- nickel indium tin antimonide (Ni2In2SnSb) (P-4m2), cell parameters taken from Au2In2SnSb: PBEsol ρ × λ parallel to the c axis 21.39 10⁻¹⁶ Ω m²
- Ca-Ag-Ga compound CaAgGa3 (I-4m2), cell parameters taken from CaMgGa3: PBEsol ρ × λ parallel to the c axis 14.99 10⁻¹⁶ Ω m²